Simulation summary

We ran optB86b-vdW on r2SCAN geometries on dissolved Pd in WSi2 (I4/mmm) (rich limits set by the pure elements or spontaneous vacancies, ignoring other compounds) (remark: the same calculation in r2SCAN missed its lab check; may not be converged with the cell's size; this route is in doubt) and found that its equilibrium activation energy for diffusion by the W vacancy mechanism, relative to its most stable site (W-rich limit) is 9.57 eV, its equilibrium activation energy Q for diffusion via Si vacancies in the W-rich limit, measured from its lowest-energy site is 2.21 eV, its equilibrium activation energy Q for diffusion via W vacancies in the Si-rich limit, measured from its lowest-energy site is 8.09 eV and its equilibrium activation energy for diffusion by the Si vacancy mechanism, relative to its most stable site (Si-rich limit) is 3.50 eV.